Compound & Symmetry & System & Method & Result \\
\hline
ScBi2SbS6 & P1 & -2.4% uniaxial strain along [001] & r2SCAN meta-GGA & maximum distance from S to its first-shell neighbors 3.237 Å; mean lateral strain ε_lat 0.775 % \\
Mg2Zn2S3Te & Amm2 & - & HSE06 hybrid DFT & maximum distance from S to its first-shell neighbors 2.522 Å \\
SiSSe & Ima2 & at 8 GPa & HSE06+D3 & maximum distance from S to its first-shell neighbors 2.108 Å; volume change -28.48 % \\
ordered In0.5Ga0.5S0.5Te0.5 & Pm & -2% biaxial strain in the (001) plane & DFT (PBEsol) & maximum distance from S to its first-shell neighbors 2.561 Å; lattice strain perpendicular to the (001) planes 1.004 % \\
ottemannite (Sn2S3) & - & +1% uniaxial strain along [010] & HSE06 hybrid DFT & maximum distance from S to its first-shell neighbors 2.686 Å; mean lateral strain ε_lat -0.540 % \\
Cs3TaS2Se2 & Fmm2 & -1% biaxial strain in the (001) plane & HSE06 hybrid DFT & maximum distance from S to its first-shell neighbors 2.252 Å; lattice strain perpendicular to the (001) planes 0.573 % \\
ordered Cd0.25Hg0.25Zn0.5S & Cm & +0.75% uniaxial strain along [010] & r2SCAN meta-GGA & maximum distance from S to its first-shell neighbors 2.553 Å; mean lateral strain ε_lat -0.241 % \\